According to r2SCAN (VASP), substitutional Ge on the Ga sublattice at an anti-phase boundary on (110) in GaP (F-43m, no. 216) (after sliding sideways from the ideal structure, charge +1) (remark: not checked against measurements; the reference site may not be converged) has an E_seg at the site nearest the fault plane, negative for binding of -0.409 eV.